Calculated properties

When Tl2HfCl4Br2 (C2/m) is calculated with HSE06, the mean distance from the Tl site to its 12 nearest neighbours is 3.728 Å. When Tl₂GeBr₃Cl₂I (#8) is calculated with GGA-PBEsol, the mean distance from the Tl site to its 12 nearest neighbours is 3.624 Å.